With DFT (PBEsol), we obtain for 2H-carborundum (+0.8% biaxial strain in the (11-20) plane) an ε_zz (z normal to the (11-20) plane) of -0.252 %.